{"compound": "SiO2(101) (α-cristobalite, 4.9 single silanols/nm²)", "system": "band of the Zr-O stretch of OH bonded to Zr (the lower in wavenumber of 2 such; 2 modes per cell) at the reacting site before the step Zr-O-H* + Hf(NMe2)4 → Zr-O-Hf(NMe2)3* + HNMe2 (earlier: ZrCl4 binds at O-H and loses Cl as HCl, then H2O replaces the grafted group's Cl with OH, releasing HCl (three times)), cell area 1.6 nm²", "method": "r2SCAN+rVV10", "remark": "not checked against measurements; less sure, as it couples to atoms that were held", "out-of-plane IR intensity per cell [km/mol]": 1.1}